When the aqueous cleavage of the Ti-O bond of Ti(OH)3-OTi(OH)3 (a cluster model of TiO2) by HF with H3O⁺ (3 further explicit waters, etchant at 1 mol/L, its parts already together, a path on which the metal first binds the new group) is calculated with PBE0-D3(BJ)/SMD//B3LYP-D4 (remark: this method missed its lab check; the change with temperature is unreliable; the metal has fewer neighbors than in many solids, so may react far more easily than its film; the metal may hold too few waters; ωB97M-V's barriers on metals are below measured ones; forms with a further bridge, which can be much lower, were left out), the log10 of the Eyring rate per bond in s⁻¹ (80 °C, 1 mol/L of preassociated etchant) is 5.7.
We ran ωB97M-V/C-PCM//B3LYP-D4 on the aqueous oxidation of the Si-Si bond of Si(BH3⁻)(SiH3)(OH)-SiH3 (a cluster model of silicon with boron) by H2O2 (3 further explicit waters, etchant at 1 mol/L, one-step oxidation) (remark: this method missed its lab check; the change with temperature is unreliable) and found that its log10 of the Eyring rate per bond in s⁻¹ (80 °C, 1 mol/L of etchant) is -7.0.